monoclinic ThB12H12 in Cc, #9 was studied in r2SCAN meta-GGA, where its VB1–VB2 splitting in the spin channel of the VBM equals 0.18 eV.

Within r²SCAN+rVV10, monoclinic C14H14Cl2CoN4 in P2_1, #4 is found to have a VB1–VB2 splitting in the spin channel of the VBM of 0.00 eV and an energy separation between the spin-up and spin-down valence-band maxima of 0.81 eV.

Within r2SCAN meta-GGA, CaNp4O12 in C2/m is found to have a VB1–VB2 splitting in the spin channel of the VBM of 0.00 eV.

Within r²SCAN+U, orthorhombic TiScLi2O4 in Imm2, #44 is found to have a VB1–VB2 splitting in the spin channel of the VBM of 2.69 eV.

cubic Al2MnTe4 in Fd-3m, #227 was studied in r²SCAN+rVV10, where its VB1–VB2 splitting in the spin channel of the VBM equals 0.42 eV.

orthorhombic CrMnMg14O16 in Pmmm, #47 was studied in r²SCAN+U, where its VB1–VB2 splitting in the spin channel of the VBM equals 0.27 eV.

Within r²SCAN+rVV10, tetragonal FrCmTe4 in P4/nbm, #125 is found to have a VB1–VB2 splitting in the spin channel of the VBM of 0.57 eV.

trigonal NpCdKCl6 in P-31c, #163 was studied in r²SCAN+rVV10, where its VB1–VB2 splitting in the spin channel of the VBM equals 0.00 eV and its energy separation between the spin-up and spin-down valence-band maxima equals 2.79 eV.

Within r²SCAN+rVV10, MgPuBr6 in P-31m is found to have a VB1–VB2 splitting in the spin channel of the VBM of 0.00 eV.

monoclinic NiSnP2O8 in P2_1/m, #11 was studied in r²SCAN+U, where its VB1–VB2 splitting in the spin channel of the VBM equals 0.05 eV.

Within r²SCAN+U+rVV10, monoclinic InMnRbCl4 in P2_1/m, #11 is found to have a VB1–VB2 splitting in the spin channel of the VBM of 0.04 eV.

Within r²SCAN+rVV10, triclinic TcCl2F5 in P-1, #2 is found to have a VB1–VB2 splitting in the spin channel of the VBM of 0.02 eV.

monoclinic NpYCs2Se4 in P2/m, #10 was studied in r²SCAN+rVV10, where its VB1–VB2 splitting in the spin channel of the VBM equals 0.16 eV.

monoclinic Cu2AmO10P2 in C2/m, #12 was studied in r2SCAN meta-GGA, where its VB1–VB2 splitting in the spin channel of the VBM equals 0.04 eV.

orthorhombic Sn2MnSe3 in Pnma, #62 was studied in r²SCAN+rVV10, where its VB1–VB2 splitting in the spin channel of the VBM equals 0.00 eV.

monoclinic FePbCa2Cl8 in P2/m, #10 was studied in r²SCAN+U+rVV10, where its VB1–VB2 splitting in the spin channel of the VBM equals 0.35 eV.